ZnMnSrP (#129) by r2SCAN+rVV10 => calculated E_gap 0.00 eV
CdNi5P (#123), fixed Ni5InP cell by LDA (VWN) => calculated E_gap 0.00 eV
Cr2Cu2Pb2TeS5 (#6) by GW (G0W0@r2SCAN) => calculated E_gap 0.48 eV
PbBa2S3 (#164) by DFT-HSE06 => calculated E_gap 2.83 eV
Mn2WV2 (#166) by DFT-HSE06 => calculated E_gap 0.00 eV
NbPd2 (Immm), -1.2% biaxial strain in the (001) plane by DFT (LDA) => calculated E_gap 0.00 eV
Cu6CaGe2 (#123) by DFT-HSE06 => calculated E_gap 0.00 eV
PbTiP2O8 (C2/m) by rev-vdW-DF2 => calculated E_gap 2.56 eV
YAgPo2 (#166) by DFT-HSE06 => calculated E_gap 1.28 eV
Ni6FeCo5 (Immm) by PBEsol+DMFT => calculated E_gap 0.00 eV
Mo2Nb2CN3 (#156) by DFT-r2SCAN => calculated E_gap 0.00 eV
GaAl4PAs4 (Imm2) by r2SCAN+D3(BJ) => calculated E_gap 1.79 eV
C4H10N4O2 (#2), under 4 GPa pressure by rVV10 (remark: doubtful: the cell isn't fully relaxed) => calculated E_gap 4.70 eV
Mo2HfSe8 (#164) by DFT (LDA) => calculated E_gap 0.22 eV
C6Cl4S6Fe2 (#12), under 2 GPa pressure by DSH => calculated E_gap 4.02 eV
Tl4Ga3InSe8 (#156), biaxially strained by +1% in the (0001) plane, cell otherwise fixed by HSE06+D3(BJ) => calculated E_gap 0.37 eV
TiW5N6 (#156) by DFT-r2SCAN => calculated E_gap 0.00 eV
Al3Ir6Y2B (#187) by PBEsol+SOC => calculated E_gap 0.00 eV
Zr2Hf2S7Se (Cm) by CAM-B3LYP => calculated E_gap 3.75 eV
Lu2Na2SbCl5 (#139), under 1 GPa pressure by PBE0-1/3 => calculated E_gap 2.01 eV
Co2Ag3Ru3 (Amm2) by DFT-HSE06 => calculated E_gap 0.00 eV
In2Ga2P2AsSb (C2) by mTASK => calculated E_gap 1.15 eV
C4H4N8O2 (#14), under 3 GPa pressure by N12-SX => calculated E_gap 3.22 eV
F (#14) by evGW0@r2SCAN => calculated E_gap 11.27 eV
Fe2CoAl2Ga2 (Fmmm) by DFT-HSE06 => calculated E_gap 0.00 eV
Au8WNb (#83) by TM => calculated E_gap 0.00 eV
SnSeTe, two-dimensional (2D) nanosheet, isotropic in-plane strain of +3% by SCAN => calculated E_gap 0.23 eV
Cd2SeO (#115) by DFT-HSE06 => calculated E_gap 0.84 eV
GaAgTe2 (#115) by DFT-HSE06 => calculated E_gap 0.52 eV; vs experimental value: GaAgTe2 (chalcopyrite, I-42d): band gap = 1.32 eV (direct)
C10H4Cl2N4Se4 (#14) by B3PW91 => calculated E_gap 2.56 eV
Ir5Ca (#191), fixed CaCo5 cell by SCAN => calculated E_gap 0.00 eV
Hf2Te (#63), fixed Ti2Te cell by DFT-PBEsol => calculated E_gap 0.00 eV